Compound; Space group; Case; Method; Result; experiment
AlB2-type VB2(10-11) surface; -; 11.7 Å thick film; mBEEF; work function 4.70 eV; VB2 (P6/mmm): work function = 3.95 eV (thermionic constant term, thermionic emission)
rhombohedral intermetallic Rh2NiAl4(0001) surface; R-3m; 6.7 Å thick film; DFT-r2SCAN; surface energy 1.67 J/m2; -